Computed values

r2SCAN+rVV10 run on bare Ir(111), surface Ir atom (bonded to 9 Ir, and to Cl and Ta of the adsorbate; 0.1 Å above the adsorbate-free surface's top heavy atom; one of 2 alike) beside intact adsorbed TaCl5, coverage 0.98 per nm² finished: shortest Ir-Ir bond distance = 2.70 Å, longest Ir-Ir bond distance = 2.81 Å, Ir–Cl bond length to the adsorbate = 2.43 Å, Ir–Ta bond length to the adsorbate = 2.91 Å